Computed values

- In2AlGaO6 (Cm), +4.5% biaxial strain in the (100) plane, other dimensions held: DFT-PBEsol energy relative to the unstrained cell 39.06 meV/atom, mean in-plane stress, positive in tension 11.44 GPa
- S3 Se1 Sn1 Ti1 (P3m1), biaxially strained by -4.5% in the (0001) plane, cell otherwise fixed: PET-OMat-S+D3(BJ) (machine-learned potential) energy relative to the unstrained cell 46.16 meV/atom, mean in-plane stress, positive in tension -8.446 GPa
- ZrTiN2 (C2/m), -4.5% uniaxial strain along [001]: PET-MAD-S 1.6 (machine-learned potential) energy relative to the unstrained cell 23.84 meV/atom, uniaxial stress, positive in tension -15.77 GPa
- ScBiSb2Se2Te4, sheet, +3% uniaxial strain along a shortest lattice vector: PET-MAD-S 1.6+D3(BJ) (machine-learned potential) energy relative to the unstrained cell 4.493 meV/atom, uniaxial stress, positive in tension 1.537 N/m
- ordered Hg0.5Zn0.5S0.5Se0.5 (P3m1), -3% equibiaxial strain in (0001): Stillinger-Weber (force field) energy relative to the unstrained cell 14.29 meV/atom, mean in-plane stress, positive in tension -3.129 GPa
- Hf2Ti3N5 (R-3m), +1% biaxial strain in the (0001) plane: PET-MAD-S 1.6 (machine-learned potential) energy relative to the unstrained cell 2.696 meV/atom, mean in-plane stress, positive in tension 4.079 GPa
- C14 Laves phase TiFe2 (P63/mmc), +1.2% uniaxial strain along [0001]: EAM (force field) energy relative to the unstrained cell 1.354 meV/atom, uniaxial stress, positive in tension 2.706 GPa
- Hf1 N3 Ti1 Zr1 (P3m1), biaxially strained by +2.25% in the (0001) plane, cell otherwise fixed: SevenNet-0 (machine-learned potential) energy relative to the unstrained cell 20.17 meV/atom, mean in-plane stress, positive in tension 12.26 GPa
- C2 Co6 Ge1 Zn1 (P4/mmm), +1.6% equibiaxial strain in (001): PET-OMAD-S (machine-learned potential) energy relative to the unstrained cell 7.352 meV/atom, mean in-plane stress, positive in tension 7.158 GPa
- beta-Ge3N4 (P63/m), -0.5% biaxial strain in the (0001) plane: SevenNet-0 (machine-learned potential) energy relative to the unstrained cell 0.668 meV/atom, mean in-plane stress, positive in tension -1.698 GPa
- SrCaTi2O6 (I-42m), +3% shear strain between [100] and [001]: DFT-PBEsol energy relative to the unstrained cell 1.857 meV/atom, shear stress 2.923 GPa
- BaSrZr2O6 (Amm2), -1% biaxial strain in the (001) plane: DFT-PBEsol energy relative to the unstrained cell 3.023 meV/atom, mean in-plane stress, positive in tension -3.172 GPa
- Sr2ZrSnO6 (I4/m), +0.75% biaxial strain in the (001) plane: rigid-ion Morse (force field) energy relative to the unstrained cell 1.407 meV/atom, mean in-plane stress, positive in tension 2.164 GPa
- Cd3Hg2S3Se2 (R3m), -1.5% biaxial strain in the (0001) plane: PBEsol+D3 energy relative to the unstrained cell 3.511 meV/atom, mean in-plane stress, positive in tension -1.464 GPa
- ZrSnS2Se2, sheet, -2% uniaxial strain along a shortest lattice vector: PET-OMat-S (machine-learned potential) energy relative to the unstrained cell 3.146 meV/atom, uniaxial stress, positive in tension -1.245 N/m
- ordered Ge0.5Si0.5O2 (I-4), -2% [100] uniaxial strain: DFT-PBE energy relative to the unstrained cell 1.421 meV/atom, uniaxial stress, positive in tension -1.076 GPa
- SiGe3O8 (Immm), -3% biaxial strain in the (001) plane, other dimensions held: PET-OMat-S (machine-learned potential) energy relative to the unstrained cell 38.02 meV/atom, mean in-plane stress, positive in tension -23.48 GPa
- ordered Hg0.5Zn0.5S (P3m1), -1.6% [0001] uniaxial strain: DFT-PBE energy relative to the unstrained cell 1.755 meV/atom, uniaxial stress, positive in tension -1.427 GPa
- hexagonal La2O3, -1% [0001] uniaxial strain: SevenNet-l3i5+D3(BJ) (machine-learned potential) energy relative to the unstrained cell 0.444 meV/atom, uniaxial stress, positive in tension -0.873 GPa
- wurtzite InSb, +0.75% [1-100] uniaxial strain: DFT-PBEsol energy relative to the unstrained cell 0.280 meV/atom, uniaxial stress, positive in tension 0.388 GPa
- ordered Ge0.4Si0.6 (R3m), biaxially strained by +2.4% in the (0001) plane, cell otherwise fixed: Tersoff (force field) energy relative to the unstrained cell 16.00 meV/atom, mean in-plane stress, positive in tension 4.825 GPa
- Co1 Ni2 Pd3 (C2/m), -3% [001] uniaxial strain: EAM (force field) energy relative to the unstrained cell 5.736 meV/atom, uniaxial stress, positive in tension -4.506 GPa
- Ti5CN4 (R-3m), +2% biaxial strain in the (0001) plane, other dimensions held: PET-OMAD-S (machine-learned potential) energy relative to the unstrained cell 14.28 meV/atom, mean in-plane stress, positive in tension 11.36 GPa
- Al2 Nb1 Ni9 (P4/mmm), +1.5% [100] uniaxial strain: PET-MAD-S 1.6 (machine-learned potential) energy relative to the unstrained cell 1.542 meV/atom, uniaxial stress, positive in tension 2.914 GPa
- Br1 N1 Zr1, free-standing 2D crystal, biaxial in-plane strain ε = -1%: DFT (LDA) energy relative to the unstrained cell 2.861 meV/atom, mean in-plane stress, positive in tension -1.806 N/m
- Mn1 S1 Se1 Zn1 (P3m1), -0.8% equibiaxial strain in (0001): MACE-MPA-0 (machine-learned potential) energy relative to the unstrained cell 0.715 meV/atom, mean in-plane stress, positive in tension -0.624 GPa
- rhombohedral double perovskite Ba2BiTaO6, -3% equibiaxial strain in (0001): DFT-PBE (remark: doubtful) energy relative to the unstrained cell 19.73 meV/atom
- Cd3 Se1 Te2 (P3m1), -1.2% [0001] uniaxial strain: DFT-PBEsol energy relative to the unstrained cell 0.758 meV/atom, uniaxial stress, positive in tension -0.603 GPa
- Ag2 Cu1 Sn1 (Pmm2), +3% equibiaxial strain in (010): DFT-PBE (remark: doubtful) energy relative to the unstrained cell 11.19 meV/atom
- WSnO4 (Pnna), +2.4% biaxial strain in the (010) plane, other dimensions held: DFT-PBEsol energy relative to the unstrained cell 7.769 meV/atom, mean in-plane stress, positive in tension 3.928 GPa
- Nb1 O5 Ta1 (Pmn2_1), +3% equibiaxial strain in (001): DFT-PBEsol energy relative to the unstrained cell 19.62 meV/atom, mean in-plane stress, positive in tension 7.256 GPa
- Li4Cu2GeSb (P-4m2), +1.2% biaxial strain in the (100) plane: MACE-MPA-0 (machine-learned potential) energy relative to the unstrained cell 1.783 meV/atom, mean in-plane stress, positive in tension 1.585 GPa